Relaxed structures from a DFT study of Si on C's site at the Si core of the basal 30° Shockley partial in SiC (P63mc)

They can include metastable forms and reference structures, such as a clean host or a free molecule. Learned potentials proposed many of the starting structures, and made any amorphous part.

The defect in the dipole's cell (C447Si449), relaxed in r2SCAN:
896
Lattice="19.1785 -20.1684 -0.681 18.2296 20.1684 0.7312 0 0 12.3107" pbc="T T T"
Si 11.867 0.264 0.046
Si 20.803 -2.198 0.131
C 15.39 -0.33 0.086
C 17.275 -17.956 0.195
Si 20.837 -17.334 0.197
C 20.888 -15.444 0.25
C 20.892 -5.353 0.239
Si 19.099 -4.729 0.227
C 19.041 -2.833 0.156
C 24.359 -2.802 0.214
Si 15.485 -2.219 0.192
C 15.555 -15.431 0.287
Si 19.114 -14.809 0.261
C 19.14 -12.914 0.291
C 24.5 -12.933 0.314
Si 15.586 -12.286 0.325
Si 20.925 -12.292 0.291
C 15.592 -10.402 0.325
C 20.93 -10.4 0.302
Si 17.368 -9.772 0.301
Si 22.712 -9.767 0.322
C 17.36 -7.879 0.283
C 22.703 -7.864 0.315
Si 15.581 -7.26 0.297
Si 20.916 -7.245 0.282
C 15.559 -5.375 0.27
Si 13.779 -4.756 0.311
Si 24.466 -4.704 0.28
C 13.738 -2.863 0.275
Si 10.249 -2.319 0.337
C 13.807 -12.899 0.365
C 10.257 -10.388 0.427
C 26.287 -10.415 0.386
Si 12.037 -9.772 0.375
C 12.033 -7.891 0.356
Si 10.253 -7.284 0.417
Si 26.274 -7.253 0.407
C 10.249 -5.413 0.421
C 26.264 -5.361 0.384
Si 26.087 -2.073 0.377
Si 28.072 -9.784 0.454
C 28.069 -7.876 0.481
Si 8.479 -4.785 0.496
C 8.486 -2.907 0.536
C 31.689 -5.358 0.603
Si 29.913 -4.712 0.552
Si 8.667 0.246 0.592
C 3.224 -2.845 0.668
C 30.024 -2.807 0.665
Si 5.001 -2.223 0.652
Si 31.811 -2.19 0.727
C 5.076 -0.329 0.75
Si 3.328 0.311 0.779
Si 35.431 0.322 0.844
C 31.91 -0.291 0.855
Si 30.183 0.379 0.938
C 3.427 2.201 0.875
Si 7.051 2.784 0.939
C 8.848 2.112 0.99
C 30.218 2.266 1.039
Si 33.745 2.849 0.966
C 7.09 4.681 0.996
Si 5.303 5.333 0.965
Si 7.111 7.851 1.041
Si 28.486 2.977 1.144
Si 10.698 5.292 1.123
Si 32.021 5.38 1.071
C 10.691 7.205 1.125
C 28.493 4.833 1.163
Si 26.712 5.426 1.239
C 26.709 7.303 1.231
Si 12.474 7.846 1.208
Si 28.489 7.908 1.172
C 12.469 9.744 1.221
Si 24.927 10.401 1.227
C 24.93 12.282 1.223
C 24.987 2.28 1.322
C 12.497 4.681 1.259
C 23.178 4.763 1.321
Si 16.076 5.349 1.327
Si 21.401 5.378 1.341
C 16.053 7.245 1.284
C 21.383 7.269 1.309
Si 17.828 7.876 1.304
Si 23.154 7.9 1.283
C 17.82 9.765 1.293
C 23.15 9.779 1.265
Si 14.253 10.385 1.264
Si 19.598 10.4 1.293
C 14.262 12.285 1.285
C 19.607 12.292 1.301
Si 12.482 12.913 1.251
Si 17.832 12.914 1.31
Si 23.16 12.909 1.27
C 17.86 14.804 1.342
C 23.177 14.792 1.301
Si 16.09 15.437 1.344
Si 21.414 15.431 1.339
Si 25.055 0.391 1.445
C 14.338 2.189 1.421
C 19.701 2.218 1.425
Si 12.523 2.784 1.354
Si 17.913 2.838 1.425
Si 23.214 2.878 1.371
C 17.863 4.727 1.357
C 16.146 17.334 1.408
Si 17.933 17.964 1.422
C 23.33 -0.287 1.526
Si 19.798 0.323 1.531
C 18.011 19.859 1.499
C 18.052 -0.321 1.572
Si 14.448 0.298 1.599
C 19.934 -17.96 1.723
Si 18.171 -17.328 1.742
C 16.386 -2.846 1.73
C 21.696 -2.822 1.704
Si 18.14 -2.209 1.684
Si 23.454 -2.177 1.705
C 12.66 -0.352 1.693
C 18.217 -15.439 1.795
Si 16.449 -14.803 1.826
Si 21.793 -14.818 1.798
C 21.817 -12.92 1.828
Si 18.252 -12.29 1.835
C 18.259 -10.402 1.839
Si 20.037 -9.769 1.837
C 14.693 -7.88 1.845
C 20.027 -7.873 1.822
Si 18.245 -7.253 1.814
C 18.22 -5.365 1.778
C 23.573 -5.341 1.819
Si 16.436 -4.739 1.791
Si 21.772 -4.719 1.775
Si 12.824 -2.235 1.806
C 16.471 -12.911 1.855
Si 12.925 -12.272 1.914
Si 23.604 -12.301 1.85
C 12.928 -10.395 1.906
C 23.605 -10.405 1.868
Si 14.702 -9.77 1.866
Si 25.389 -9.777 1.918
C 25.378 -7.874 1.93
Si 12.912 -7.265 1.882
Si 23.592 -7.238 1.862
C 12.892 -5.379 1.866
Si 11.112 -4.758 1.943
Si 27.188 -4.665 1.907
C 27.205 -2.727 1.87
Si 9.365 -9.772 1.974
C 9.363 -7.897 1.961
Si 7.59 -7.275 2.022
Si 28.967 -7.231 2.035
C 7.599 -5.4 2.045
C 11.065 -2.832 1.95
C 28.978 -5.319 2.055
Si 5.84 -4.75 2.106
Si 7.666 -2.26 2.117
Si 32.595 -4.726 2.169
C 5.878 -2.857 2.164
Si 2.354 -2.209 2.219
Si 29.065 -2.152 2.163
C 7.827 -0.369 2.196
C 32.669 -2.829 2.255
Si 34.457 -2.2 2.282
C 2.425 -0.314 2.296
Si 0.673 0.319 2.32
Si 6.027 0.285 2.278
C 34.538 -0.304 2.376
Si 32.782 0.335 2.416
Si 27.641 0.551 2.351
C 6.126 2.172 2.445
Si 4.345 2.817 2.431
C 29.287 -0.283 2.464
C 32.854 2.225 2.503
C 4.394 4.71 2.488
Si 9.78 2.724 2.62
Si 31.103 2.875 2.576
C 9.791 4.641 2.626
C 31.131 4.76 2.619
Si 8.001 5.304 2.56
C 8.009 7.215 2.585
C 27.619 2.374 2.704
Si 29.373 5.424 2.695
C 29.378 7.301 2.703
Si 9.794 7.842 2.655
C 9.789 9.746 2.683
Si 11.571 10.386 2.747
Si 25.85 2.932 2.825
C 25.829 4.802 2.798
Si 13.395 5.326 2.8
Si 24.054 5.404 2.843
C 13.376 7.227 2.762
C 18.72 7.257 2.85
C 24.043 7.287 2.82
Si 15.155 7.864 2.812
Si 20.493 7.887 2.846
Si 25.818 7.908 2.776
C 15.147 9.757 2.809
C 20.487 9.772 2.83
C 25.816 9.781 2.758
Si 16.928 10.393 2.83
Si 22.263 10.404 2.809
C 11.573 12.296 2.774
C 16.937 12.289 2.845
C 22.27 12.292 2.811
Si 15.159 12.912 2.834
Si 20.498 12.915 2.84
C 11.606 2.134 2.896
C 22.347 2.238 2.928
Si 15.236 2.823 2.949
C 15.19 4.712 2.867
C 20.524 4.74 2.892
Si 18.742 5.363 2.889
C 15.189 14.804 2.868
C 20.521 14.801 2.872
Si 18.755 15.435 2.891
C 26.05 -0.24 2.984
Si 22.431 0.344 3.043
C 17.033 2.207 2.973
Si 20.569 2.852 2.95
C 18.803 17.329 2.95
C 15.398 -0.334 3.129
C 20.686 -0.308 3.091
Si 17.142 0.311 3.086
C 19.032 -2.834 3.24
Si 20.791 -2.197 3.215
C 17.276 -17.955 3.274
Si 20.839 -17.334 3.273
C 20.889 -15.444 3.327
Si 19.115 -14.809 3.338
C 15.559 -5.376 3.344
C 20.887 -5.356 3.319
Si 19.096 -4.729 3.307
C 13.737 -2.867 3.331
C 24.436 -2.786 3.26
Si 15.484 -2.223 3.256
Si 26.232 -2.116 3.304
Si 11.79 0.253 3.295
C 15.556 -15.431 3.365
C 13.808 -12.899 3.443
C 19.141 -12.914 3.368
C 24.499 -12.929 3.391
Si 15.586 -12.286 3.401
Si 20.925 -12.292 3.368
C 15.592 -10.402 3.399
C 20.929 -10.402 3.379
Si 17.368 -9.772 3.378
Si 22.711 -9.769 3.4
C 12.033 -7.891 3.433
C 17.359 -7.88 3.358
C 22.699 -7.869 3.394
Si 15.581 -7.261 3.374
Si 20.912 -7.247 3.361
C 26.276 -5.308 3.435
Si 13.78 -4.758 3.383
Si 24.472 -4.693 3.353
C 10.257 -10.385 3.505
C 26.289 -10.414 3.464
Si 12.037 -9.772 3.451
Si 28.071 -9.774 3.529
Si 10.253 -7.286 3.485
Si 26.28 -7.221 3.47
C 10.248 -5.415 3.491
C 28.066 -7.859 3.556
Si 8.477 -4.791 3.585
Si 29.897 -4.699 3.633
C 8.474 -2.918 3.646
Si 10.228 -2.317 3.597
C 31.676 -5.351 3.68
C 3.226 -2.845 3.739
C 29.945 -2.801 3.709
Si 5.003 -2.222 3.721
Si 31.762 -2.185 3.787
C 5.086 -0.328 3.793
Si 3.333 0.311 3.836
Si 8.593 0.261 3.841
C 31.87 -0.29 3.942
Si 35.434 0.323 3.924
C 3.43 2.2 3.949
Si 30.111 0.356 4.016
Si 7.036 2.799 4.024
Si 33.747 2.85 4.044
Si 5.3 5.339 4.043
C 8.812 2.136 4.086
C 30.209 2.246 4.114
C 7.082 4.691 4.076
Si 32.022 5.381 4.15
Si 7.112 7.852 4.119
C 10.217 -0.508 4.16
Si 28.476 2.933 4.228
C 28.488 4.808 4.244
Si 10.7 5.293 4.197
C 10.692 7.207 4.202
Si 28.488 7.912 4.25
C 12.502 4.685 4.33
Si 26.715 5.425 4.317
C 26.711 7.303 4.308
Si 12.474 7.849 4.284
C 12.467 9.75 4.296
C 23.15 9.78 4.343
Si 14.25 10.388 4.341
Si 24.927 10.403 4.304
C 24.931 12.283 4.299
Si 12.474 12.921 4.329
Si 23.161 12.91 4.345
C 24.992 2.272 4.384
Si 12.536 2.794 4.425
Si 23.217 2.874 4.443
C 17.861 4.726 4.436
C 23.18 4.761 4.397
Si 16.074 5.348 4.406
Si 21.402 5.378 4.418
C 16.052 7.244 4.362
C 21.383 7.269 4.386
Si 17.827 7.876 4.382
Si 23.153 7.901 4.36
C 17.82 9.765 4.371
Si 19.598 10.4 4.371
C 14.256 12.29 4.362
C 19.607 12.292 4.379
Si 17.832 12.914 4.388
C 17.86 14.804 4.421
C 23.177 14.792 4.374
Si 16.09 15.437 4.422
Si 21.414 15.431 4.414
Si 25.104 0.38 4.486
C 14.355 2.19 4.494
C 19.695 2.219 4.504
Si 17.909 2.837 4.504
C 16.15 17.332 4.489
Si 17.935 17.964 4.502
C 23.352 -0.283 4.579
Si 19.782 0.324 4.609
C 18.012 19.859 4.58
C 18.029 -0.319 4.652
Si 14.533 0.297 4.661
C 19.938 -17.96 4.8
Si 18.173 -17.328 4.82
Si 21.775 -4.718 4.848
C 16.37 -2.843 4.809
C 21.718 -2.819 4.765
Si 18.126 -2.208 4.762
Si 23.489 -2.171 4.754
C 12.845 -0.368 4.75
C 18.218 -15.439 4.873
Si 16.45 -14.803 4.903
Si 21.79 -14.814 4.876
C 16.471 -12.91 4.933
C 21.816 -12.917 4.906
Si 18.252 -12.29 4.912
Si 23.605 -12.299 4.928
C 18.257 -10.402 4.917
C 23.608 -10.403 4.946
Si 14.707 -9.775 4.944
Si 20.035 -9.77 4.915
C 14.704 -7.892 4.923
C 20.023 -7.875 4.9
Si 18.241 -7.254 4.892
Si 23.592 -7.236 4.934
C 12.926 -5.418 4.944
C 18.214 -5.365 4.856
C 23.573 -5.339 4.888
Si 16.43 -4.738 4.869
C 27.197 -2.732 4.884
Si 12.87 -2.261 4.88
Si 12.925 -12.27 4.991
C 12.928 -10.393 4.984
Si 25.392 -9.768 4.99
C 9.366 -7.889 5.04
C 25.383 -7.857 4.995
Si 12.929 -7.285 4.96
Si 11.153 -4.838 5.017
Si 27.183 -4.661 4.979
C 11.165 -3.009 5.02
Si 9.366 -9.768 5.053
Si 7.589 -7.277 5.101
Si 28.964 -7.226 5.115
C 7.591 -5.405 5.125
C 28.972 -5.32 5.135
Si 5.831 -4.756 5.184
Si 32.588 -4.723 5.243
C 5.846 -2.87 5.244
Si 7.603 -2.252 5.199
Si 29.024 -2.147 5.234
C 32.647 -2.827 5.314
Si 2.363 -2.209 5.296
C 7.616 -0.359 5.296
Si 34.445 -2.201 5.35
C 2.445 -0.314 5.372
C 34.535 -0.305 5.447
Si 0.683 0.318 5.397
Si 5.93 0.301 5.37
C 29.164 -0.26 5.523
Si 32.78 0.333 5.48
C 6.102 2.186 5.526
Si 4.335 2.829 5.511
C 32.853 2.224 5.578
Si 31.1 2.867 5.644
C 4.388 4.717 5.566
Si 8.003 5.305 5.636
Si 9.799 2.737 5.687
C 9.797 4.648 5.702
C 31.129 4.756 5.693
C 8.01 7.214 5.662
Si 9.794 7.844 5.731
C 27.588 2.38 5.775
Si 29.374 5.426 5.763
C 13.375 7.227 5.84
C 29.379 7.301 5.777
C 9.788 9.751 5.758
C 25.817 9.783 5.835
Si 11.57 10.39 5.825
C 10.243 -0.517 5.899
Si 25.834 2.943 5.89
C 15.188 4.712 5.948
C 25.822 4.809 5.872
Si 13.392 5.324 5.881
Si 24.049 5.408 5.92
C 18.721 7.257 5.927
C 24.042 7.29 5.897
Si 15.154 7.864 5.889
Si 20.493 7.887 5.923
Si 25.818 7.909 5.853
C 15.145 9.757 5.886
C 20.488 9.772 5.907
Si 16.927 10.394 5.907
Si 22.264 10.405 5.887
C 11.57 12.299 5.853
C 16.935 12.29 5.922
C 22.271 12.293 5.889
Si 15.156 12.914 5.911
Si 20.5 12.916 5.918
C 15.184 14.807 5.944
C 20.524 14.802 5.949
C 25.939 -0.274 6.029
C 11.637 2.152 5.956
C 22.349 2.237 6.001
Si 15.232 2.823 6.03
Si 20.57 2.852 6.026
C 20.525 4.74 5.968
Si 18.743 5.363 5.966
Si 18.758 15.436 5.968
C 18.811 17.33 6.027
Si 22.437 0.342 6.101
Si 27.587 0.559 6.133
C 17.031 2.207 6.056
C 15.389 -0.33 6.241
C 20.69 -0.309 6.157
Si 11.867 0.264 6.202
Si 17.138 0.312 6.185
C 17.275 -17.955 6.349
C 19.033 -2.834 6.307
C 24.417 -2.799 6.326
Si 15.484 -2.219 6.348
Si 20.793 -2.198 6.277
Si 26.199 -2.136 6.31
Si 20.838 -17.333 6.353
C 15.555 -15.431 6.442
C 20.888 -15.444 6.405
Si 19.115 -14.809 6.416
C 19.14 -12.914 6.446
Si 20.924 -12.293 6.447
C 17.359 -7.879 6.439
Si 20.912 -7.248 6.435
C 15.558 -5.375 6.426
C 20.887 -5.357 6.391
Si 19.096 -4.73 6.381
Si 24.464 -4.7 6.425
C 13.736 -2.863 6.431
C 13.807 -12.899 6.519
C 24.501 -12.932 6.469
Si 15.586 -12.286 6.48
C 15.592 -10.402 6.48
C 20.929 -10.402 6.456
C 26.289 -10.415 6.536
Si 12.037 -9.772 6.531
Si 17.368 -9.772 6.457
Si 22.71 -9.769 6.476
C 12.033 -7.891 6.511
C 22.698 -7.869 6.467
Si 15.58 -7.26 6.453
Si 26.278 -7.222 6.544
C 26.271 -5.309 6.507
Si 13.778 -4.756 6.466
Si 10.249 -2.319 6.492
C 10.257 -10.388 6.582
Si 28.07 -9.773 6.607
C 28.065 -7.858 6.635
Si 10.253 -7.284 6.572
C 10.249 -5.413 6.577
Si 8.479 -4.785 6.651
Si 29.896 -4.695 6.708
C 8.486 -2.907 6.691
Si 8.667 0.246 6.747
C 31.676 -5.349 6.758
C 3.226 -2.845 6.824
C 29.944 -2.797 6.773
Si 5.002 -2.223 6.807
Si 31.763 -2.191 6.855
C 5.077 -0.329 6.905
Si 3.329 0.311 6.934
C 31.882 -0.294 7.002
Si 35.431 0.323 6.996
C 3.428 2.201 7.03
Si 30.141 0.346 7.076
C 8.848 2.112 7.145
Si 7.051 2.784 7.094
Si 33.745 2.85 7.119
Si 5.303 5.334 7.12
C 30.202 2.246 7.184
C 7.09 4.681 7.151
Si 32.021 5.381 7.224
Si 7.113 7.852 7.194
Si 28.479 2.977 7.296
C 28.491 4.832 7.317
Si 10.698 5.293 7.277
C 10.691 7.207 7.279
Si 28.488 7.908 7.327
C 12.497 4.681 7.414
Si 26.71 5.426 7.394
C 16.053 7.245 7.439
C 26.709 7.303 7.386
Si 12.473 7.85 7.362
Si 23.153 7.9 7.439
C 12.466 9.752 7.372
C 17.82 9.765 7.448
C 23.15 9.779 7.421
Si 14.25 10.388 7.418
Si 19.598 10.4 7.448
Si 24.927 10.402 7.383
C 14.256 12.29 7.44
C 24.93 12.282 7.378
Si 12.474 12.923 7.407
Si 23.161 12.909 7.425
Si 25.037 0.394 7.55
C 24.984 2.281 7.452
Si 12.522 2.784 7.509
Si 23.211 2.879 7.518
C 17.863 4.727 7.513
C 23.176 4.763 7.474
Si 16.076 5.349 7.482
Si 21.4 5.379 7.496
C 21.382 7.269 7.464
Si 17.828 7.876 7.459
C 19.607 12.293 7.455
Si 17.832 12.914 7.465
C 17.86 14.804 7.497
C 23.177 14.792 7.457
Si 16.09 15.438 7.497
Si 21.414 15.431 7.494
C 14.338 2.189 7.577
C 19.701 2.218 7.581
Si 17.913 2.838 7.581
C 16.15 17.333 7.556
Si 17.935 17.964 7.574
C 18.051 -0.321 7.727
C 23.318 -0.29 7.66
Si 19.797 0.323 7.685
C 18.011 19.859 7.653
C 21.694 -2.825 7.832
Si 18.14 -2.21 7.838
Si 23.45 -2.181 7.81
C 12.66 -0.352 7.849
Si 14.448 0.298 7.755
C 19.934 -17.96 7.878
Si 18.171 -17.328 7.897
C 18.217 -15.439 7.95
C 18.22 -5.365 7.933
Si 16.436 -4.739 7.946
Si 21.77 -4.721 7.922
C 16.386 -2.846 7.886
C 27.186 -2.717 7.887
Si 16.449 -14.803 7.98
Si 21.792 -14.818 7.953
C 16.472 -12.911 8.01
C 21.817 -12.921 7.983
Si 18.252 -12.29 7.99
Si 23.604 -12.302 8.005
C 18.258 -10.402 7.994
C 23.604 -10.407 8.022
Si 14.702 -9.77 8.022
Si 20.037 -9.77 7.992
C 14.693 -7.88 8.001
C 20.027 -7.874 7.978
Si 12.912 -7.265 8.038
Si 18.245 -7.253 7.97
Si 23.591 -7.241 8.008
C 12.892 -5.379 8.022
C 23.57 -5.344 7.963
Si 12.825 -2.235 7.962
Si 12.925 -12.272 8.069
C 12.927 -10.395 8.061
Si 9.364 -9.772 8.13
Si 25.388 -9.779 8.061
C 9.363 -7.897 8.117
C 25.375 -7.879 8.059
Si 11.112 -4.758 8.099
Si 27.176 -4.66 8.052
C 11.065 -2.832 8.106
Si 7.59 -7.275 8.177
Si 28.963 -7.225 8.195
C 7.599 -5.4 8.201
C 28.972 -5.31 8.217
Si 5.84 -4.75 8.261
Si 32.594 -4.724 8.319
C 5.878 -2.857 8.32
Si 7.666 -2.26 8.273
Si 29.052 -2.152 8.316
C 32.668 -2.827 8.376
Si 2.354 -2.209 8.373
Si 34.455 -2.2 8.42
C 7.828 -0.369 8.351
Si 6.027 0.285 8.434
C 2.425 -0.314 8.451
C 34.533 -0.304 8.523
Si 0.673 0.319 8.474
Si 27.623 0.561 8.488
C 29.265 -0.284 8.631
Si 32.776 0.335 8.559
C 6.126 2.172 8.601
Si 4.345 2.817 8.586
C 4.394 4.71 8.643
C 32.851 2.226 8.652
Si 31.098 2.874 8.719
Si 8.001 5.304 8.715
C 8.008 7.215 8.739
Si 9.78 2.724 8.775
C 9.791 4.642 8.781
C 31.129 4.759 8.768
Si 29.371 5.423 8.849
Si 9.793 7.843 8.807
C 9.789 9.747 8.834
C 27.615 2.376 8.857
C 13.377 7.227 8.915
C 29.377 7.3 8.858
Si 25.818 7.907 8.931
C 25.816 9.78 8.914
Si 11.57 10.388 8.902
C 11.57 12.299 8.931
Si 25.844 2.925 8.973
C 15.19 4.712 9.022
C 20.525 4.739 9.047
C 25.825 4.798 8.95
Si 13.395 5.326 8.954
Si 18.743 5.362 9.044
Si 24.052 5.403 8.998
C 18.721 7.256 9.005
C 24.043 7.287 8.975
Si 15.155 7.864 8.966
Si 20.493 7.887 9.001
C 15.147 9.757 8.962
C 20.487 9.772 8.985
Si 16.928 10.393 8.984
Si 22.263 10.404 8.965
C 16.937 12.29 8.998
C 22.27 12.292 8.967
Si 15.159 12.913 8.988
Si 20.499 12.915 8.995
C 15.188 14.805 9.02
C 20.521 14.801 9.027
Si 18.755 15.435 9.045
C 25.993 -0.176 9.077
C 11.606 2.134 9.052
C 17.034 2.206 9.129
C 22.353 2.236 9.081
Si 15.237 2.823 9.105
Si 20.572 2.851 9.105
C 18.804 17.329 9.104
Si 26.089 -2.025 9.211
C 20.69 -0.309 9.243
Si 17.144 0.311 9.242
Si 22.435 0.34 9.192
C 15.399 -0.334 9.286
C 17.274 -17.955 9.427
Si 20.839 -17.334 9.428
C 19.038 -2.834 9.392
C 24.374 -2.79 9.365
Si 15.486 -2.222 9.412
Si 20.8 -2.198 9.362
C 15.555 -15.431 9.519
C 20.889 -15.444 9.483
Si 19.115 -14.81 9.493
C 19.14 -12.914 9.524
C 24.498 -12.93 9.546
Si 20.925 -12.292 9.524
C 20.93 -10.401 9.534
Si 17.368 -9.772 9.534
C 17.36 -7.879 9.514
C 22.702 -7.867 9.548
Si 15.581 -7.261 9.53
Si 20.915 -7.246 9.515
C 15.56 -5.376 9.5
C 20.89 -5.354 9.473
Si 13.78 -4.758 9.539
Si 19.098 -4.729 9.461
Si 24.469 -4.702 9.495
C 13.738 -2.867 9.487
Si 11.79 0.253 9.45
C 13.808 -12.899 9.597
Si 15.586 -12.286 9.556
C 15.592 -10.402 9.555
C 26.286 -10.415 9.615
Si 12.037 -9.772 9.607
Si 22.712 -9.769 9.555
C 12.033 -7.891 9.588
Si 10.253 -7.286 9.64
Si 26.27 -7.258 9.602
C 10.248 -5.416 9.647
C 26.257 -5.372 9.554
C 10.257 -10.387 9.66
Si 28.072 -9.782 9.682
C 28.067 -7.874 9.71
Si 8.477 -4.791 9.74
C 31.687 -5.358 9.835
Si 29.91 -4.706 9.794
C 8.474 -2.918 9.802
C 30.016 -2.802 9.842
Si 10.228 -2.317 9.753
C 3.225 -2.845 9.895
Si 5.003 -2.222 9.876
Si 31.801 -2.186 9.918
C 5.085 -0.328 9.948
Si 3.333 0.311 9.991
Si 8.593 0.261 9.997
C 31.88 -0.287 10.09
Si 35.433 0.323 10.074
C 3.43 2.2 10.105
Si 30.129 0.382 10.162
C 8.812 2.136 10.241
Si 7.036 2.799 10.179
Si 33.745 2.85 10.196
C 7.082 4.691 10.231
Si 5.299 5.338 10.198
C 10.217 -0.508 10.315
C 30.213 2.262 10.26
Si 32.021 5.38 10.302
Si 7.111 7.851 10.273
Si 28.474 2.932 10.383
C 28.486 4.807 10.399
Si 10.7 5.292 10.352
C 10.692 7.206 10.355
Si 12.475 7.846 10.437
Si 28.487 7.91 10.405
C 12.469 9.744 10.447
C 24.994 2.272 10.543
C 12.503 4.685 10.485
Si 26.712 5.419 10.472
C 16.052 7.244 10.517
C 21.383 7.268 10.541
C 26.71 7.299 10.463
Si 17.828 7.876 10.537
Si 23.154 7.9 10.516
C 17.82 9.765 10.526
C 23.15 9.779 10.498
Si 14.253 10.385 10.495
Si 19.598 10.4 10.526
Si 24.927 10.402 10.46
C 14.262 12.286 10.516
C 19.607 12.292 10.534
C 24.93 12.283 10.455
Si 12.482 12.915 10.485
Si 17.832 12.914 10.543
Si 23.161 12.91 10.501
C 23.177 14.792 10.53
Si 25.097 0.382 10.645
C 14.355 2.19 10.649
Si 12.536 2.794 10.58
Si 23.22 2.872 10.599
C 17.862 4.725 10.591
C 23.18 4.759 10.552
Si 16.074 5.347 10.561
Si 21.402 5.377 10.573
C 17.86 14.804 10.575
Si 16.09 15.437 10.575
Si 21.414 15.431 10.569
C 16.147 17.333 10.636
C 23.352 -0.285 10.735
C 19.7 2.217 10.66
Si 17.912 2.836 10.659
Si 17.933 17.963 10.653
C 18.011 19.859 10.732
C 18.035 -0.319 10.808
Si 14.534 0.297 10.817
Si 19.79 0.321 10.766
C 21.719 -2.818 10.92
Si 18.134 -2.208 10.917
Si 23.488 -2.171 10.908
C 12.845 -0.367 10.905
C 19.937 -17.961 10.955
Si 18.171 -17.329 10.974
C 18.217 -15.439 11.028
Si 21.789 -14.814 11.032
Si 18.243 -7.253 11.048
C 18.218 -5.364 11.011
C 23.579 -5.333 11.044
Si 16.432 -4.737 11.025
Si 21.778 -4.716 11.003
C 16.376 -2.842 10.965
Si 27.232 -2.686 10.984
Si 12.871 -2.261 11.036
Si 16.448 -14.803 11.058
C 16.471 -12.91 11.088
C 21.816 -12.918 11.061
Si 12.925 -12.271 11.146
Si 18.252 -12.29 11.068
Si 23.604 -12.301 11.084
C 12.928 -10.394 11.139
C 18.258 -10.402 11.072
C 23.606 -10.405 11.101
Si 14.707 -9.776 11.099
Si 20.037 -9.769 11.07
Si 25.39 -9.775 11.146
C 14.704 -7.893 11.079
C 20.027 -7.873 11.056
Si 12.929 -7.285 11.115
Si 23.597 -7.236 11.089
C 12.926 -5.418 11.099
Si 27.197 -4.887 11.136
Si 9.366 -9.768 11.208
C 9.365 -7.889 11.195
C 25.383 -7.867 11.151
Si 11.153 -4.838 11.173
C 11.165 -3.009 11.175
Si 7.589 -7.277 11.256
Si 28.991 -7.273 11.272
C 7.591 -5.405 11.281
C 29.019 -5.394 11.294
Si 5.83 -4.756 11.34
Si 32.596 -4.726 11.398
C 5.845 -2.87 11.399
Si 7.603 -2.252 11.355
Si 29.284 -2.058 11.444
C 32.66 -2.826 11.469
Si 2.361 -2.209 11.451
Si 34.453 -2.201 11.504
C 7.615 -0.359 11.451
C 2.443 -0.314 11.527
Si 5.93 0.301 11.525
C 34.541 -0.305 11.601
Si 0.681 0.317 11.552
Si 32.79 0.335 11.634
C 29.246 -0.193 11.706
C 6.102 2.186 11.681
C 32.855 2.225 11.732
Si 4.334 2.829 11.666
C 4.388 4.717 11.721
Si 9.799 2.737 11.842
Si 31.104 2.875 11.798
C 31.13 4.76 11.847
Si 8.003 5.305 11.792
C 8.008 7.215 11.818
C 27.596 2.372 11.937
C 9.797 4.649 11.858
Si 29.373 5.425 11.918
C 29.378 7.301 11.932
Si 9.794 7.84 11.886
C 9.791 9.744 11.913
C 25.823 4.802 12.032
Si 13.393 5.323 12.036
C 13.375 7.225 11.995
Si 15.154 7.862 12.044
Si 25.818 7.908 12.008
C 15.146 9.755 12.041
C 25.817 9.782 11.991
Si 11.58 10.374 11.98
Si 22.264 10.404 12.042
C 11.591 12.271 12.008
C 22.271 12.293 12.044
C 10.243 -0.516 12.054
C 11.637 2.152 12.111
Si 25.838 2.932 12.055
C 15.188 4.711 12.103
C 20.526 4.739 12.124
Si 18.744 5.362 12.121
Si 24.051 5.405 12.076
C 18.721 7.256 12.082
C 24.042 7.288 12.053
Si 20.493 7.887 12.078
C 20.487 9.772 12.063
Si 16.928 10.392 12.063
C 16.937 12.289 12.077
Si 15.16 12.912 12.066
Si 20.499 12.916 12.073
C 15.19 14.804 12.099
C 20.523 14.802 12.105
Si 18.756 15.436 12.123
C 25.927 -0.229 12.218
C 17.032 2.206 12.211
C 22.356 2.235 12.16
Si 15.233 2.822 12.185
Si 20.574 2.85 12.183
C 18.806 17.331 12.182
C 20.699 -0.309 12.318
Si 17.14 0.312 12.34
Si 22.448 0.34 12.265
Si 27.607 0.55 12.306
